DFT results

In2Al4N5As in P3m1
functional: PET-OMAD-S (machine-learned potential)
remark: doubtful: it includes the strain energy of another functional's geometry
heat of formation: -0.8 eV/atom